Simulation summary

Task: estimate the r2SCAN shifted to the HSE06 gap result for IrSi3P2 (P1).
Answer: computed absorption threshold measured from the band-gap energy 0.77 eV, direct-transition absorption onset at α = 10 × 10⁴ cm⁻¹ 2.04 eV, direct absorption coefficient at 589 nm 12 per μm and ideal solar cell efficiency for a 0.5 μm thick absorber with direct absorption only 13.4 %

Q: What does r2SCAN+U give for PuK3Cs2O6 (C2/m)?
A: The energy above the hull (EAH) is 29 meV atom⁻¹ and the density is 4.79 g/cc.

Q: What does r2SCAN meta-GGA give for NbTa2C3 (Immm)?
A: The wavelength at the reflectance minimum is 420 nm and the reflectivity at the bottom of the spectral dip is 29 %.

Task: estimate the r2SCAN meta-GGA result for Zn2AgRh (P4/mmm).
Answer: reflectivity at 450 nm 48 %, reflectivity at 550 nm 48 %, reflectivity at 633 nm 47 % and reflectivity at 650 nm 47 %

Task: estimate the r2SCAN meta-GGA result for BaAuSe2O6 (C2/c).
Answer: energy above the hull (EAH) 94 meV atom⁻¹, cohesive energy (E_coh) 4.00 eV/atom, density 5.47 g/cc and formation energy with SOC -1.241 eV/atom

Q: What does HSE06 hybrid DFT give for C9H13N4NdO9 (P-1) (remark: 4f levels left out)?
A: The computed minimum direct energy gap is 4.10 eV.

Q: What does r2SCAN meta-GGA give for AuTa2 (I4/mmm)?
A: The per-atom electron population of the occupied Ta(5d) states is 4.1, the centre of gravity of the occupied Ta 5d states with respect to the Fermi energy is -2.12 eV, the per-atom electron population of the occupied Au(5d) states is 9.5 and the centre of gravity of the occupied Au 5d states with respect to the Fermi energy is -5.45 eV.

Q: What does r2SCAN meta-GGA give for ordered RuGe0.5Si0.5 (P4/mmm)?
A: The density of electronic states at εF is 0.15 per eV per atom.

Task: estimate the r2SCAN+rVV10 result for Bi7La2O14 (P1).
Answer: computed bandgap 0.52 eV

Q: What does r2SCAN+rVV10 give for BiYb2BaNa3Sb2 (Amm2)?
A: The interband part of Im ε(ω) at a photon energy of 3 eV is 14 and the interband part of Im ε(ω) at a photon energy of 5 eV is 6.2.

Task: estimate the r2SCAN+rVV10 result for C16H12O5S (P-1).
Answer: energy above the hull (EAH) 279 meV atom⁻¹, cohesive energy (E_coh) 5.17 eV/atom and density 1.59 g/cc

Task: estimate the r2SCAN meta-GGA result for RuFeSrGe2 (I-4m2).
Answer: per-atom electron population of the occupied Fe(3d) states 6.7, centre of gravity of the occupied Fe 3d states with respect to the Fermi energy -2.95 eV, per-atom electron population of the occupied Ru(4d) states 7.5, centre of gravity of the occupied Ru 4d states with respect to the Fermi energy -2.51 eV, per-atom electron population of the occupied Ge(4s) states 1.5 and centre of gravity of the occupied Ge 4s states with respect to the Fermi energy -9.06 eV

Task: estimate the r2SCAN meta-GGA result for BiY2TeO8 (Cmmm).
Answer: volume per atom 14.1 Å3/atom

Task: estimate the r2SCAN meta-GGA result for CuLaSbO (P4/nmm).
Answer: EFG tensor eigenvalue Vzz for O 0.66 ×10²¹ V/m², ηQ(O) 0.00, O quadrupolar coupling constant CQ (absolute value) 0.408 MHz and maximum oxygen nuclear quadrupole resonance (NQR) frequency 0.122 MHz

Q: What does r2SCAN meta-GGA give for ScIrGe (P4/nmm)?
A: The average Bader volume per Sc atom is 11.6 Å³, the average Bader volume per Ir atom is 19.4 Å³ and the average Bader volume per Ge atom is 21.8 Å³.

Task: estimate the r2SCAN meta-GGA result for AlRh3Zr2 (P6_3/mmc).
Answer: average Bader volume per Zr atom 14.2 Å³, average Bader volume per Rh atom 20.9 Å³ and average Bader volume per Al atom 6.7 Å³

Q: What does r2SCAN meta-GGA give for Sc2Pt4AlSn (Amm2)?
A: The volume per atom is 17.6 Å3/atom.

Task: estimate the r2SCAN meta-GGA result for NbLaGe3 (P6_3/mmc).
Answer: elastic constant C11 205 GPa, elastic constant C12 69.4 GPa, elastic constant C13 62.4 GPa, elastic constant C33 182 GPa and elastic constant C44 69.5 GPa

Q: What does r2SCAN meta-GGA give for PdNiZr4 (Cmmm)?
A: The interband part of Im ε(ω) at a photon energy of 3 eV is 15 and the interband part of Im ε(ω) at a photon energy of 5 eV is 9.4.

Task: estimate the r2SCAN meta-GGA result for boron subarsenide (B6As).
Answer: average Bader volume per B atom 7.7 Å³ and average Bader volume per As atom 18.6 Å³

Q: What does r2SCAN meta-GGA give for CrTb2N4 (P2_1/m) (remark: 4f levels left out)?
A: The computed bandgap is 1.45 eV.

Q: What does r2SCAN meta-GGA give for Pu3PdCs2O12 (C2/m)?
A: The DOS effective mass md* of the conduction band is 3.4 m0, the effective density of states at the conduction band edge at 300 K is 1.6e+20 per cm³, the energy offset of the next same-spin conduction band is 0.21 eV, the separation between the spin-up and spin-down conduction band minima is 0.10 eV, the hole effective mass is 0.35 m0 and the density-of-states mass md* for holes is 0.56 m0.

Task: estimate the r2SCAN meta-GGA result for Nb3O (R-3c).
Answer: interband part of Im ε(ω) at a photon energy of 3 eV 22 and interband part of Im ε(ω) at a photon energy of 5 eV 10

Task: estimate the r2SCAN meta-GGA result for Li3Mg4Cu (P4/mmm).
Answer: interband part of Im ε(ω) at a photon energy of 0.5 eV 38, interband part of Im ε(ω) at a photon energy of 0.75 eV 12, interband part of Im ε(ω) at a photon energy of 1 eV 5.0, interband part of Im ε(ω) at a photon energy of 1.25 eV 5.7, interband part of Im ε(ω) at a photon energy of 1.5 eV 9.2 and interband part of Im ε(ω) at a photon energy of 2 eV 15

Task: estimate the r2SCAN meta-GGA result for Ga4Ir3RhY2 (P-4m2).
Answer: maximum ρλ over the transport axes 26.3 ×10⁻¹⁶ Ω m²

Task: estimate the r2SCAN meta-GGA result for GaTa5Ge2 (I4/mcm).
Answer: per-atom electron population of the occupied Ge(4s) states 1.3, centre of gravity of the occupied Ge 4s states with respect to the Fermi energy -9.78 eV, per-atom electron population of the occupied Ge(4p) states 3.0 and centre of gravity of the occupied Ge 4p states with respect to the Fermi energy -3.90 eV

Q: What does r2SCAN meta-GGA give for Pd4MgSc3 (R-3m)?
A: The real permittivity ε′ at 633 nm is -4.6 and the dielectric loss factor ε″ at 633 nm wavelength is 5.2.

Task: estimate the r2SCAN shifted to the HSE06 gap result for Sc2NaF7 (Cmmm).
Answer: direct-transition absorption onset at α = 1 × 10⁴ cm⁻¹ 9.11 eV, computed absorption threshold measured from the band-gap energy 0.73 eV, direct-transition absorption onset at α = 10 × 10⁴ cm⁻¹ 9.24 eV, direct absorption coefficient at 589 nm 0.00 per μm and ideal solar cell efficiency for a 0.5 μm thick absorber with direct absorption only 0.0 %

Q: What does r2SCAN meta-GGA give for ordered YNi2Sn0.5Ge1.5 (P-4m2)?
A: The B0 is 128 GPa.

Task: estimate the r2SCAN meta-GGA result for the Mössbauer hyperfine parameters of 197Au in half-Heusler AuLiSb.
Answer: gold quadrupole splitting Δ 0.00 mm/s

Task: estimate the r2SCAN+rVV10 shifted to the HSE06 gap result for Cs3AlP2 (P21/c).
Answer: refractive index n at 8° from [100] (λ = 589 nm) 2.40, refractive index along the b axis at 589 nm 2.73 and 589 nm index of refraction with vibration direction nearly normal to (001) 2.84

Q: What does r2SCAN+U+rVV10 give for VTiRbBr6 (C2/c)?
A: The magnetization M is 0.44 μ_B/atom.